Calculated properties

Calculations on the reaction O-H* + O-Ti(OEt)3* → (O)2Ti(OEt)2* + EtOH (later ligand exchange; following O-H* + Ti(OEt)4 → O-Ti(OEt)3* + EtOH; the grafted Ti is bonded to one O and one OH of the surface) on hydroxylated anatase TiO2(001), with 4.7 terminal OH per nm² (1.28 nm² cell) with HSE06-D3(BJ)//r2SCAN+rVV10 (remark: not checked against measurements) yield a reaction energy (to the separated products) of 0.85 eV, a reaction energy (to the separated products, at the best site found) of 0.79 eV, a reaction energy (to the adsorbed products, before desorption) of 0.28 eV and a desorption energy of the gaseous product of 0.58 eV.
Calculations on gaseous BMe2(CH2tBu) (name: dimethyl(neopentyl)borane) with binary-encounter-Bethe (BEB) theory on G0W0 levels//ωB97X-D3(BJ) (remark: not checked against measurements) yield a total electron-impact ionization cross section at 12 eV of 0.381 Å², a total electron-impact ionization cross section at 15 eV of 2.59 Å², a total electron-impact ionization cross section at 20 eV of 8.15 Å², a total electron-impact ionization cross section at 30 eV of 16.1 Å², a total electron-impact ionization cross section at 50 eV of 22.3 Å² and a total electron-impact ionization cross section at 70 eV of 23.4 Å².
With r2SCAN+rVV10, we obtain for (0001)-oriented wurtzite AlN between short-circuited titanium-terminated TiN(111) electrodes (8 cation planes thick, rock-salt TiN strained to fit the film, abrupt single-domain model, with 1/3 N added for each outermost cation at its top interface, polarized away from the top interface) (remark: not checked against measurements) an out-of-plane polarization in the film's middle as a share of the bulk's of 99 %.
Calculations on the point defect Fe_Mg in MgO (charge 0, spin 2, about C2h symmetry, nucleus: O with 5 Mg at 2.06 to 2.10 Å and 1 Fe at 2.15 Å, 2.15 Å from the atom with the most spin, mean of 4 alike) with hybrid DFT (HSE06) yield a principal ¹⁷O hyperfine value (smallest in size) of -7.01 MHz, a principal ¹⁷O hyperfine value (middle in size) of -8.53 MHz, a principal ¹⁷O hyperfine value (largest in size) of -13.4 MHz and a core-polarization part of the isotropic ¹⁷O hyperfine coupling of 1.35 MHz.
Calculations on a Ga atom (bonded to 4 O; 3.13 Å from the defect) at interstitial H (charge -1; as a hydroxyl; nearest metals Ga at 2.5 Å, In at 2.7 Å, Ga at 2.9 Å, In at 2.9 Å and Ga at 3.1 Å) in amorphous In-Ga-Zn oxide (In:Ga:Zn = 2:3:1) with DFT (r2SCAN) (remark: such values missed their lab check; a learned potential made the glass; metals trap two of the electrons, and in HSE06 such forms are almost never as stable as charge +1) yield a quadrupole coupling C_Q of ⁷¹Ga of 20.0 MHz and a field-gradient asymmetry η of 0.65.
With PBEsol on r2SCAN geometries, we obtain for N on O's site (in the electrode's outer plane that the polarization points towards; nearest its centre are N at 0.0 Å, W at 1.9 Å and W at 1.9 Å) in a stack of orthorhombic Hf0.5Zr0.5O2 between W(001) electrodes with 6.0 more O per nm² (remark: atoms' shifts narrowly missed their lab check; one small model of the interface; the stack has a lower, rebuilt form; includes a wider rearrangement of the stack; atoms move off their sites) an initial-state W 4f binding-energy shift caused by the defect (one atom 1.9 Å from the defect's centre, the lower in value of 2 sorts there) of -0.36 eV, an initial-state W 4f binding-energy shift caused by the defect (one atom 1.9 Å from the defect's centre, the higher in value of 2 sorts there) of 0.14 eV, an initial-state W 4f binding-energy shift caused by the defect (mean over 2 atoms 2.2 Å from the defect's centre) of 0.43 eV, an initial-state O 1s binding-energy shift caused by the defect (one atom 3.0 Å from the defect's centre) of 0.12 eV, an initial-state O 1s binding-energy shift caused by the defect (one atom 3.1 Å from the defect's centre) of 0.65 eV and an initial-state O 1s binding-energy shift caused by the defect (one atom 3.2 Å from the defect's centre) of 0.17 eV.
With hybrid DFT (HSE06), we obtain for Al_Ga–Zn_Ga in beta-Ga2O3 (charge 0, spin 1/2, on the Ga site with 4 O at a mean 1.84 Å and the Ga site with 6 O at a mean 2.00 Å, about C1 symmetry, nucleus: O with 1 Ga at 1.91 Å, 1 Al at 1.96 Å and 1 Zn at 2.03 Å, with the most spin) an isotropic ¹⁷O hyperfine coupling a of -64.5 MHz, an axial ¹⁷O hyperfine coupling b (A∥ = a + 2b) of -114 MHz, a quadrupole coupling eQVzz/h of ¹⁷O of -10.4 MHz, a field-gradient asymmetry η of 0.33, a net spin on the atom (in its Voronoi cell) of 0.731 electrons and a net s spin on the atom (in its PAW sphere) of 0.013 electrons.
Calculations on OH(ads) → H(ads) + O(ads) on Mo3Si(110) (Si termination) with 17.7 O nm⁻² preadsorbed (supercell area of 1.35 nm²) with harmonic transition-state theory on r2SCAN+rVV10//rev-vdW-DF2 (remark: the same calculation in rev-vdW-DF2 missed its lab check on clean surfaces' barriers; the surface itself rearranges; the layer rearranges into a lower form than its reference; the layer has a lower arrangement that the search missed; the barrier may be too high, as the path starts above the reactants' lowest state; counts from the reactant's rearranged layer; the top may be too high, as its layer is in a higher form than the reactant's; may include a further rebuilding of the surface; may be too fast, as any rise to the separated fragments isn't counted) yield a log10 of the forward rate constant in s⁻¹ (200 °C) of -16.9, a log10 of the forward rate constant in s⁻¹ (300 °C) of -11.8 and a log10 of the forward rate constant in s⁻¹ (400 °C) of -8.2.
Calculations on Ag replacing Cu at the Σ5 [001](210) symmetrical tilt boundary of fcc Cu (Ag at one atom per 0.14 nm² of GB, loading along the GB normal at 0 K, no Poisson relaxation, 30-site bicrystal cell, narrowest dimension 3.6 Å, GB separation 12 Å, strain from clean bicrystal length L0, σ > 0 in tension) with RPBE yield a normal stress (at 18% strain) of 11.3 GPa.
Calculations on SiH2I adsorbed on Si-terminated PtSi(011) (axes b < a < c) with 15.8 Si per nm² adsorbed beforehand (supercell area of 1.58 nm²) with rev-vdW-DF2 (remark: the surface itself rearranges; the layer rearranges into a lower form than its reference; the search may have missed a lower arrangement of the layer) yield a shortest bond from adsorbate Si to surface Si of 2.34 Å, a Si-H bond length within the adsorbate of 1.49 Å and a Si-I bond length within the adsorbate of 2.48 Å.
Calculations on atomic H on CO-precovered Ru(10-15) (8.9 CO/nm²) (supercell area of 1.35 nm²) with rev-vdW-DF2 (remark: the search may have missed a lower arrangement of the layer) yield a net Bader charge on the adsorbate of -0.21 e, a work function change on adsorption of 0.01 eV and a highest harmonic wavenumber of the adsorbate of 1164 cm-1.
Calculations on the gas-phase dissociative electron attachment e⁻ + TeH(NHtBu) → TeH⁻ + NHtBu with B2GP-PLYP-D3(BJ)//ωB97X-D3(BJ) (remark: not checked against measurements) yield a thermochemical threshold energy at 0 K of 0.01 eV.
Calculations on an adlayer of atomic O on Al-terminated NiAl(100) (1.0 nm² cell) with rev-vdW-DF2 (remark: lies above a mixture of thinner and denser layers in rev-vdW-DF2) yield a work function (4.0 per nm²) of 5.12 eV and a mean Bader charge per adsorbate (4.0 per nm²) of -1.61 e.
With PBE0-D3(BJ)//ωB97X-D3(BJ), we obtain for the gas-phase ion-pair formation e⁻ + SiF2(NMe2) → SiF2⁻ + NMe2⁺ (rearranged) + e⁻ (remark: not checked against measurements) a thermochemical threshold energy at 0 K of 7.55 eV.
With DFT (r2SCAN), we obtain for near-interface N vacancy in SiO2/GaN(1-100) (1.7 Å into the GaN from interface 1, site bonded to 4 Ga) (remark: one site in one model; one charge is only metastable; the defect moves or rebonds away from this site; the same calculation in HSE06 missed its lab check) a transition level above valence band of GaN (+1/0) of 3.34 eV.
Calculations on an In atom (bonded to 5 O at 2.06 to 2.20 Å) (the higher in coupling of 2 such) in In-Ga-Zn oxide (amorphous, 3:2:1 metal atomic ratio) (non-defective cell, melt-quench realization 8) with HSE06 on r2SCAN geometries (remark: such values missed their lab check, which had only other elements; a learned potential made the glass) yield a quadrupole coupling C_Q of ¹¹⁵In of 301 MHz.
Calculations on an O atom (bonded to 2 In and 2 Zn; 3.33 Å from the defect) at an O vacancy holding one H (charge -1; as H on metal; the missing O was bonded to 5 Zn; nearest metals Zn at 1.8 Å, Zn at 1.9 Å, Zn at 2.1 Å, Zn at 2.2 Å and Zn at 2.3 Å) in amorphous In-Zn oxide (In:Zn = 1:2) with DFT (r2SCAN) (remark: not checked against measurements; a learned potential made the glass; it may ionize in a larger cell; metals trap two of the electrons, and in HSE06 such forms are almost never as stable as charge +1; without the cell's charged background, about 0.2 eV higher per unit of positive charge; with the core hole its sign may differ) yield an initial-state O 1s binding-energy shift (relative to its element's mean in the defect-free film) of 0.26 eV and an initial-state O 1s binding-energy shift (relative to the same atom without the defect) of 0.02 eV.
With r2SCAN with HSE06 band edges, we obtain for the point defect Sr_Ga in CuAu-ordered Ga0.5Al0.5As (chemically ordered alloy) (remark: a further charge may be stable; this method missed its lab check) a highest stable charge of 0.00 e and a lowest stable charge of -1 e.
Calculations on vanadium replacing Si in cubic NiSi2 in Fm-3m with DFT (r2SCAN) (remark: not checked against measurements) yield a solution energy (against bulk V and bulk Si) of -0.04 eV.
Calculations on the point defect Hg_Sn in tetragonal rutile SnO2 (spin-polarized, total moment 1 μB at charge state +1 and 2 μB at charge state 0) with DFT (r2SCAN) (remark: one charge would lose its carrier to a band) yield a mass-weighted displacement ΔQ between the charge states (+1/0) of 1.41 amu^½ Å and a largest displacement of an atom between the charge states (+1/0) of 0.10 Å.
Calculations on a Br atom (bonded to Br, and to Hf of the surface) of intact adsorbed Br2 on monoclinic HfO2(-111) hydroxylated to 2.3 bridged and 2.3 terminal OH groups/nm² (coverage = 0.76/nm2) with HSE06 ΔSCF on r2SCAN+rVV10 geometries (remark: its lab check passed, but had no case like this; less sure, as electrons probably drifted into a level that the hole pulls down) yield a core-level Br 3d5/2 binding energy (from the vacuum level of the adsorbate-free surface, calibrated to one measured line) of 75.67 eV.
Calculations on one impact of a neutral 25 eV Ne atom on free-standing single-layer hexagonal BN (normal incidence, on a line 0.71 Å from B and 0.73 Å from N, both at the top, slab at 0 K, depth measured down from the highest host atom, negative above it) with r2SCAN molecular dynamics (remark: one trajectory, not a mean) yield a kinetic energy of the projectile (at 0.8 fs) of 25.00 eV, a kinetic energy of the projectile (at 5 fs) of 24.69 eV, a kinetic energy of the projectile (at 9.3 fs) of 21.88 eV, a kinetic energy of the projectile (at 14.7 fs) of 7.95 eV, a kinetic energy of the projectile (at 35.5 fs) of 1.12 eV and a kinetic energy of the projectile (at 52.9 fs) of 1.43 eV.
With DFT (r2SCAN), we obtain for an O atom (bonded to 3 In and 1 Zn; 3.44 Å from the defect) at interstitial H (charge -1; as H on metal; nearest metals In at 1.9 Å, In at 2.0 Å, In at 2.2 Å, In at 3.0 Å and Zn at 3.3 Å) in amorphous ternary oxide containing indium and zinc in a mole ratio of 2 to 1 (remark: not checked against measurements; a learned potential made the glass; usually not the lowest form at this charge; includes a lasting rearrangement of the glass; without the cell's charged background, about 0.2 eV higher per unit of positive charge; with the core hole its sign may differ) an initial-state O 1s binding-energy shift (relative to its element's mean in the defect-free film) of 0.20 eV and an initial-state O 1s binding-energy shift (relative to the same atom without the defect) of -0.10 eV.
With PBEsol on r2SCAN+rVV10 geometries, we obtain for a free-standing (111) film of 5 cation layers cut from polar orthorhombic (Pca21) Hf0.5Zr0.5O2 (polar axis c, Hf and Zr in alternate planes, with 1 × (O replaced by N on the positive face and H⁺ added on the negative face) per 45 Å² cell) (remark: not checked against measurements) an energy change from the bare film (per pair of charges put on the faces, taking up NH3 and giving off H2O, negative if favorable) of 0.439 eV.
With r2SCAN-D4/SMD//B3LYP-D4, we obtain for the oxidation of the In–As bond in the InAs cluster model In(OH)2(H2O)-AsH2 by H2O2 in aqueous solution (stepwise oxidation mechanism, 2 additional explicit waters, etchant concentration 1 mol/L) (remark: this method missed its lab check; the change with temperature is unreliable; the metal has fewer neighbors than in many solids, so may react far more easily than its film; the metal may hold too few waters; ωB97M-V's barriers on metals are below measured ones) a log10 of the Eyring rate per bond in s⁻¹ (80 °C, 1 mol/L of etchant) of 2.1.
With DFT (r2SCAN), we obtain for Zn on Ta's site in amorphous Ru50Ta50 (mean over sites) (remark: a learned potential made the glass) a Bader charge of Zn of 0.03 e, a Bader volume of Zn of 13.2 Å³, a magnetic moment of Zn of 0 μB and a distance from Zn to its nearest atom of 2.64 Å.
Calculations on thermal ALD of nickel films on Ni(111) from Ni(CH2CHCH2)2, with N2O as the second reactant (doses: 10 Pa for 2 s then 100 Pa for 10 s, with 5 s purges) with a mean-field microkinetic model on optB88-vdW//rev-vdW-DF2 (worse than guessing on published processes) (remark: this model missed its lab check; the model has no sink for the precursor's carbon, so any that stays limits growth; unlimited, CVD-like growth from an endless supply of gas, with solid C favoured) yield a net Ni growth per cycle (200 °C) of 0.98 atoms/nm², a net Ni growth per cycle (300 °C) of 19 atoms/nm² and a net Ni growth per cycle (400 °C) of 80 atoms/nm².
Calculations on N2H4* dissociation to NH2NH* and H* on Ir(211) with 1.6 preadsorbed methylcyclopentadienyl groups per nm² (supercell area of 1.82 nm²) with harmonic transition-state theory on r2SCAN+rVV10//rev-vdW-DF2 (remark: the same calculation in rev-vdW-DF2 missed its lab check on clean surfaces' barriers; any barrier to entering the layer is left out) yield a log10 of the reaction probability per collision from the gas (300 °C, if the layer doesn't block it) of 0.0.
Calculations on Ni at the Σ11 (332)[1-10] symmetric tilt grain boundary in bcc Mo (substituting for Mo, 1.07 solute atoms per nm²) with DFT (r2SCAN) yield a shortest Ni-Mo distance of 2.48 Å, a Bader charge of the Ni solute of -0.68 e and an expansion normal to the boundary, relative to the clean one of -0.07 Å.
With rev-vdW-DF2, we obtain for Cl on S's site beside Cl on S's site in the same plane in free-standing monolayer 2H-MoS2 (remark: not checked against measurements) a formation energy when neutral (from Cl2 gas and α-S) of 1.99 eV.
With LAK on r2SCAN geometries, we obtain for α-Ga2O3 (R-3c) doped with In on 1.56% of the Ga sites (6.5×10²⁰ cm⁻³) (neutral dopants on a regular lattice, r2SCAN cell of the dopant-free crystal, SOC off) (remark: not checked against measurements) a shift of the valence band edge on doping (aligned at the host's cores) of -0.002 eV, a spectral weight kept by the valence band edge of 99 %, a share of the valence band edge on In of 0.8 %, a shift of the conduction band edge on doping (aligned at the host's cores) of 0.004 eV, a spectral weight kept by the conduction band edge of 100 % and a share of the conduction band edge on In of 1.5 %.
With HSE06 + one-dimensional multiphonon theory, we obtain for the point defect Ag_Ge in rutile GeO2 in P42/mnm (spin-polarized, total moment 1 μB at charge state 0 and 2 μB at charge state -1) (remark: from an extrapolated curve; other routes probably dominate; depends on where the coupling is taken; such values missed their lab check badly, and real capture can be far faster) a direct multiphonon capture cross-section at 300 K (hole capture at charge -1) of 5.4e-19 cm², a direct multiphonon capture cross-section at 150 K (hole capture at charge -1) of 9.1e-19 cm², a direct multiphonon capture cross-section at 450 K (hole capture at charge -1) of 4.6e-19 cm², a direct multiphonon capture coefficient at 300 K (hole capture at charge -1) of 5.5e-12 cm³/s and an activation energy of the capture cross-section near 300 K (hole capture at charge -1) of -0.01 eV.